Relaxed structures from a DFT study of CH2CHCH adsorbed on Al/Rh-terminated RhAl(110) precovered with 4.0 Al(CH3) per nm²

They can include metastable forms and reference structures, such as a clean host or a free molecule. Learned potentials proposed many of the starting structures, and made any amorphous part.

A slab (Al36C7H16Rh32), relaxed in rev-vdW-DF2 with the first 32 atoms held:
91
Lattice="10.3569 0 0 -3.4523 9.7646 0 0 0 25" pbc="T T F"
Rh 0.863 1.221 6
Al 3.452 1.221 6
Rh 6.042 1.221 6
Al 8.631 1.221 6
Al 0 3.662 6
Rh 2.589 3.662 6
Al 5.178 3.662 6
Rh 7.768 3.662 6
Rh -0.863 6.103 6
Al 1.726 6.103 6
Rh 4.315 6.103 6
Al 6.905 6.103 6
Al -1.726 8.544 6
Rh 0.863 8.544 6
Al 3.452 8.544 6
Rh 6.042 8.544 6
Al 0 0 8.114
Rh 2.589 0 8.114
Al 5.178 0 8.114
Rh 7.768 0 8.114
Rh -0.863 2.441 8.114
Al 1.726 2.441 8.114
Rh 4.315 2.441 8.114
Al 6.905 2.441 8.114
Al -1.726 4.882 8.114
Rh 0.863 4.882 8.114
Al 3.452 4.882 8.114
Rh 6.042 4.882 8.114
Rh -2.589 7.324 8.114
Al 0 7.324 8.114
Rh 2.589 7.324 8.114
Al 5.179 7.324 8.114
Rh 0.856 1.224 10.183
Al 3.456 1.221 10.216
Rh 6.023 1.235 10.219
Al 8.635 1.212 10.232
Rh 2.617 3.638 10.201
Al 0.002 3.663 10.233
Al 5.184 3.66 10.245
Rh 7.746 3.679 10.221
Rh -0.844 6.102 10.212
Rh 4.336 6.097 10.229
Al 6.916 6.102 10.235
Al -1.716 8.535 10.216
Rh 0.86 8.535 10.218
Rh 6.045 8.536 10.198
Al 1.716 6.12 10.263
Al 3.444 8.525 10.255
Rh 7.799 0.027 12.311
Rh 2.603 0.058 12.252
Al 6.913 2.437 12.339
Rh 9.468 2.392 12.308
Rh 0.9 4.882 12.317
Al 3.452 4.859 12.29
Rh 7.765 7.287 12.293
Al 1.791 9.704 12.327
Al 1.651 2.468 12.361
Al -1.64 4.842 12.356
Rh 2.605 7.226 12.372
Al 5.145 7.387 12.402
Al -3.39 9.715 12.385
Rh 4.31 2.439 12.467
Rh 6.048 4.894 12.479
Al -0.107 7.42 12.793
C 1.327 7.539 14.186
Al 3.325 1.021 14.296
Al 8.65 1.198 14.278
Al 7.079 6.26 14.324
Al 5.141 3.686 14.389
C 1.425 5.048 14.433
C 2.045 6.38 14.543
H 1.632 8.45 14.728
H 2.049 4.239 14.842
H 0.429 5.003 14.891
H 2.946 6.468 15.17
C 3.165 0.714 16.231
C 8.667 1.214 16.243
C 7.365 6.444 16.259
C 5.029 3.765 16.352
H -2.136 7.117 16.431
H -0.683 9.463 16.398
H 9.483 0.574 16.621
H 8.831 2.228 16.642
H 7.724 0.827 16.663
H 2.462 1.427 16.693
H 4.096 3.319 16.727
H 5.084 4.801 16.718
H 4.124 0.8 16.764
H 5.866 3.212 16.812
H 7.58 5.483 16.752
H 6.488 6.885 16.761

A slab (Al36C7H16Rh32), relaxed in rev-vdW-DF2 with the first 32 atoms held:
91
Lattice="10.3569 0 0 -3.4523 9.7646 0 0 0 25" pbc="T T F"
Rh 0.863 1.221 6
Al 3.452 1.221 6
Rh 6.042 1.221 6
Al 8.631 1.221 6
Al 0 3.662 6
Rh 2.589 3.662 6
Al 5.178 3.662 6
Rh 7.768 3.662 6
Rh -0.863 6.103 6
Al 1.726 6.103 6
Rh 4.315 6.103 6
Al 6.905 6.103 6
Al -1.726 8.544 6
Rh 0.863 8.544 6
Al 3.452 8.544 6
Rh 6.042 8.544 6
Al 0 0 8.114
Rh 2.589 0 8.114
Al 5.178 0 8.114
Rh 7.768 0 8.114
Rh -0.863 2.441 8.114
Al 1.726 2.441 8.114
Rh 4.315 2.441 8.114
Al 6.905 2.441 8.114
Al -1.726 4.882 8.114
Rh 0.863 4.882 8.114
Al 3.452 4.882 8.114
Rh 6.042 4.882 8.114
Rh -2.589 7.324 8.114
Al 0 7.324 8.114
Rh 2.589 7.324 8.114
Al 5.179 7.324 8.114
Rh 0.857 1.238 10.218
Al 3.456 1.218 10.235
Rh 6.038 1.215 10.192
Al 8.636 1.208 10.233
Rh 7.79 3.644 10.213
Rh 2.562 3.678 10.215
Al 5.176 3.669 10.228
Rh -0.843 6.092 10.227
Al 1.717 6.113 10.235
Rh 4.309 6.116 10.203
Al 6.904 6.121 10.248
Rh 0.856 8.546 10.198
Al 3.446 8.543 10.219
Rh 6.044 8.527 10.206
Al 0 3.661 10.252
Al -1.724 8.546 10.267
Rh 2.592 0.047 12.338
Rh 7.776 0.009 12.298
Al 6.894 2.429 12.32
Rh 4.343 2.479 12.301
Al 3.451 4.901 12.313
Rh 6.013 4.869 12.306
Al 8.546 4.908 12.317
Rh 2.531 7.322 12.302
Al -3.424 9.743 12.335
Al 5.181 0.01 12.439
Al 1.784 2.436 12.389
Rh 0.843 4.88 12.446
Rh -2.603 7.382 12.368
Rh 9.497 2.429 12.474
Al 5.154 7.322 12.503
Al -0.065 7.369 12.461
C -1.684 7.195 14.233
Al 8.548 0.999 14.321
Al 5.192 3.673 14.265
Al 1.828 6.264 14.323
Al -0.095 3.741 14.379
C -0.591 9.479 14.469
H -1.871 6.264 14.792
H 3.814 0.065 14.9
H 2.088 0.402 14.859
C -0.898 8.094 14.904
H -0.542 7.811 15.911
C 5.243 3.633 16.228
C 2.238 6.334 16.247
C 8.499 0.69 16.26
C -0.298 3.886 16.333
H 3.16 6.923 16.382
H 4.746 9.411 16.445
H 4.603 2.838 16.642
H 6.273 3.456 16.581
H 9.475 0.858 16.739
H 9.083 3.498 16.661
H 4.916 4.595 16.654
H -0.216 4.93 16.671
H 2.404 5.334 16.676
H 7.764 1.341 16.762
H 1.445 6.821 16.835
H 0.479 3.308 16.861

A slab (Al36C7H16Rh32), relaxed in rev-vdW-DF2 with the first 32 atoms held:
91
Lattice="10.3569 0 0 -3.4523 9.7646 0 0 0 25" pbc="T T F"
Rh 0.863 1.221 6
Al 3.452 1.221 6
Rh 6.042 1.221 6
Al 8.631 1.221 6
Al 0 3.662 6
Rh 2.589 3.662 6
Al 5.178 3.662 6
Rh 7.768 3.662 6
Rh -0.863 6.103 6
Al 1.726 6.103 6
Rh 4.315 6.103 6
Al 6.905 6.103 6
Al -1.726 8.544 6
Rh 0.863 8.544 6
Al 3.452 8.544 6
Rh 6.042 8.544 6
Al 0 0 8.114
Rh 2.589 0 8.114
Al 5.178 0 8.114
Rh 7.768 0 8.114
Rh -0.863 2.441 8.114
Al 1.726 2.441 8.114
Rh 4.315 2.441 8.114
Al 6.905 2.441 8.114
Al -1.726 4.882 8.114
Rh 0.863 4.882 8.114
Al 3.452 4.882 8.114
Rh 6.042 4.882 8.114
Rh -2.589 7.324 8.114
Al 0 7.324 8.114
Rh 2.589 7.324 8.114
Al 5.179 7.324 8.114
Rh 0.867 1.225 10.189
Al 3.451 1.213 10.229
Rh 6.066 1.198 10.215
Al 8.632 1.221 10.226
Al -0.006 3.674 10.213
Rh 2.59 3.661 10.191
Al 5.182 3.662 10.231
Rh 7.757 3.664 10.193
Rh -0.869 6.117 10.209
Al 1.733 6.103 10.239
Rh 4.302 6.123 10.223
Rh 0.895 8.52 10.232
Rh 6.022 8.552 10.226
Al 6.91 6.093 10.269
Al -1.73 8.529 10.25
Al 3.463 8.538 10.258
Rh 2.613 0.033 12.309
Rh 4.284 2.389 12.295
Rh 9.47 2.422 12.278
Rh 6.068 4.829 12.335
Rh 0.895 4.92 12.293
Al 1.737 9.75 12.346
Al -3.369 9.754 12.319
Rh 7.794 0.004 12.449
Al 1.667 2.487 12.393
Al 6.855 2.451 12.366
Al 3.515 4.816 12.35
Al -1.683 4.853 12.444
Rh 7.77 7.248 12.368
Al 5.255 7.274 12.438
Al -0.051 7.363 12.407
Rh 2.641 7.298 12.483
C 6.83 7.449 14.228
Al 3.422 1.227 14.273
Al 8.782 1.377 14.304
Al 1.635 5.923 14.324
Al 3.575 8.495 14.399
C 5.739 5.17 14.457
H 7.022 8.381 14.784
H 6.499 4.478 14.867
H 4.778 4.819 14.871
C 6.044 6.551 14.903
H 5.695 6.828 15.914
C 3.407 1.305 16.235
C 9.019 1.663 16.234
C 1.493 5.606 16.258
H -0.824 2.625 16.389
H 0.81 4.759 16.432
C 3.473 8.609 16.362
H 4.306 1.808 16.629
H 2.53 1.879 16.58
H 3.346 0.303 16.689
H 9.639 0.874 16.693
H 2.468 5.349 16.703
H 2.677 9.316 16.651
H 8.063 1.693 16.78
H 1.096 6.478 16.801
H 3.237 7.639 16.821
H 4.412 8.974 16.803

A slab (Al36C7H16Rh32), relaxed in rev-vdW-DF2 with the first 32 atoms held:
91
Lattice="10.3569 0 0 -3.4523 9.7646 0 0 0 25" pbc="T T F"
Rh 0.863 1.221 6
Al 3.452 1.221 6
Rh 6.042 1.221 6
Al 8.631 1.221 6
Al 0 3.662 6
Rh 2.589 3.662 6
Al 5.178 3.662 6
Rh 7.768 3.662 6
Rh -0.863 6.103 6
Al 1.726 6.103 6
Rh 4.315 6.103 6
Al 6.905 6.103 6
Al -1.726 8.544 6
Rh 0.863 8.544 6
Al 3.452 8.544 6
Rh 6.042 8.544 6
Al 0 0 8.114
Rh 2.589 0 8.114
Al 5.178 0 8.114
Rh 7.768 0 8.114
Rh -0.863 2.441 8.114
Al 1.726 2.441 8.114
Rh 4.315 2.441 8.114
Al 6.905 2.441 8.114
Al -1.726 4.882 8.114
Rh 0.863 4.882 8.114
Al 3.452 4.882 8.114
Rh 6.042 4.882 8.114
Rh -2.589 7.324 8.114
Al 0 7.324 8.114
Rh 2.589 7.324 8.114
Al 5.179 7.324 8.114
Rh 0.864 1.22 10.177
Al 3.469 1.222 10.242
Rh 6.034 1.218 10.207
Al 8.614 1.216 10.235
Al 5.175 3.641 10.247
Al 0.018 3.669 10.217
Rh 2.599 3.665 10.242
Rh 7.767 3.662 10.189
Rh -0.865 6.103 10.24
Al 1.737 6.099 10.231
Rh 4.316 6.103 10.202
Al 6.893 6.107 10.233
Al -1.743 8.539 10.219
Rh 0.866 8.546 10.199
Rh 6.036 8.543 10.245
Al 3.456 8.572 10.262
Rh -0.808 2.506 12.261
Rh 6.075 4.908 12.298
Al 8.63 4.88 12.334
Al 0.001 7.322 12.325
Rh 2.563 7.288 12.297
Rh -0.924 9.699 12.266
Rh 7.786 0.09 12.362
Al 10.317 0.072 12.371
Al 1.76 2.382 12.352
Rh 4.291 2.367 12.377
Al 6.911 2.482 12.384
Al 3.539 4.831 12.4
Al 5.09 7.371 12.39
Rh 0.893 4.879 12.466
Rh 7.733 7.326 12.47
Al 1.713 9.689 12.523
C 4.666 1.355 14.186
C 7.169 0.983 14.325
Al -0.038 3.529 14.3
Al 6.757 5.971 14.323
Al 1.857 6.241 14.322
Al -1.686 8.653 14.304
H 7.473 2.036 14.526
C 5.773 0.809 14.781
H 3.744 1.211 14.755
H 7.889 0.379 14.895
H 5.636 0.252 15.722
C -0.142 3.294 16.249
C 6.644 5.847 16.281
C 1.932 6.374 16.281
C -1.559 8.868 16.255
H 9.43 2.566 16.512
H -0.722 9.531 16.527
H 0.816 2.91 16.64
H 5.929 5.061 16.573
H 2.644 7.157 16.588
H 2.249 5.425 16.743
H 7.621 5.593 16.725
H 0.947 6.632 16.705
H 6.315 6.796 16.734
H -2.484 9.321 16.65
H -0.358 4.235 16.779
H -1.417 7.909 16.777

A slab (Al36C4H12Rh32), relaxed in rev-vdW-DF2 with the first 32 atoms held:
84
Lattice="10.3569 0 0 -3.4523 9.7646 0 0 0 25" pbc="T T F"
Rh 0.863 1.221 6
Al 3.452 1.221 6
Rh 6.042 1.221 6
Al 8.631 1.221 6
Al 0 3.662 6
Rh 2.589 3.662 6
Al 5.178 3.662 6
Rh 7.768 3.662 6
Rh -0.863 6.103 6
Al 1.726 6.103 6
Rh 4.315 6.103 6
Al 6.905 6.103 6
Al -1.726 8.544 6
Rh 0.863 8.544 6
Al 3.452 8.544 6
Rh 6.042 8.544 6
Al 0 0 8.114
Rh 2.589 0 8.114
Al 5.178 0 8.114
Rh 7.768 0 8.114
Rh -0.863 2.441 8.114
Al 1.726 2.441 8.114
Rh 4.315 2.441 8.114
Al 6.905 2.441 8.114
Al -1.726 4.882 8.114
Rh 0.863 4.882 8.114
Al 3.452 4.882 8.114
Rh 6.042 4.882 8.114
Rh -2.589 7.324 8.114
Al 0 7.324 8.114
Rh 2.589 7.324 8.114
Al 5.179 7.324 8.114
Rh 0.866 1.222 10.197
Al 3.451 1.221 10.244
Rh 6.016 1.236 10.221
Al 8.634 1.218 10.242
Rh 2.627 3.636 10.218
Al 0.012 3.679 10.239
Rh 7.745 3.681 10.221
Rh -0.88 6.115 10.187
Al 1.718 6.109 10.245
Rh 4.352 6.076 10.218
Al 6.904 6.104 10.244
Al -1.723 8.542 10.219
Al 3.441 8.527 10.239
Rh 6.041 8.541 10.197
Rh 0.846 8.556 10.187
Al 5.176 3.664 10.265
Rh 2.622 0.021 12.293
Rh 7.794 0.03 12.313
Al 6.901 2.443 12.336
Rh 9.474 2.406 12.313
Rh 0.853 4.896 12.254
Rh 2.573 7.329 12.254
Rh 7.758 7.286 12.293
Al 1.648 2.477 12.408
Al -1.661 4.837 12.402
Al 3.376 4.936 12.391
Al 5.119 7.385 12.409
Al -3.386 9.717 12.39
Al 1.791 9.719 12.403
Rh 4.297 2.442 12.482
Rh 6.034 4.899 12.482
Al -0.004 7.327 12.492
Al 3.334 1.024 14.332
Al 8.648 1.209 14.278
Al 7.053 6.278 14.332
Al 5.099 3.718 14.398
C 8.645 1.211 16.241
C 3.169 0.74 16.266
C 7.275 6.522 16.266
C 5.012 3.78 16.36
H -2.259 7.232 16.444
H -0.684 9.494 16.445
H 9.491 0.613 16.621
H 7.72 0.77 16.646
H 8.753 2.23 16.646
H 2.47 1.462 16.718
H 4.067 3.361 16.734
H 5.099 4.809 16.735
H 6.365 6.942 16.724
H 4.13 0.827 16.796
H 5.834 3.193 16.805
H 7.512 5.584 16.791
